Calculated properties

Calculations on LiSnP (space group R-3m) with r2SCAN yield a density of 3.86 g/cm³, an energy above competing phases of 70 meV/atom and a cohesive energy of 3.08 eV/atom.
With r2SCAN+rVV10, we obtain for Ba4Ag3 (space group I-43d) a density of 5.42 g/cm³, an energy above competing phases of 39 meV/atom, a cohesive energy of 2.80 eV/atom and a states at Fermi level of 1.01 per eV per atom.